Simulation summary

Within PBEsol, Cu3MnN (Pm-3m) is found to have an atomic volume of 11.4 A^3/atom. The (0001) surface of Fe (R-3m) (7.7 Å film) was studied in PBEsol, where its near-Fermi-level density of states (DOS, window half-width ≈ 0.2 eV) equals 1.477 states/eV per atom, its degree of spin polarisation around EF equals 6.89 % and its highest spin magnetic moment among all atomic sites equals 1.286 Bohr magnetons.